Simulation summary

With HSE06, we obtain for Ba3Sn2O7 [Cmmm] (+2% biaxial strain in the (001) plane) a calculated energy band gap of 3.30 eV.
With LDA, we obtain for BNbO4 [F-43m] a calculated energy band gap of 4.54 eV.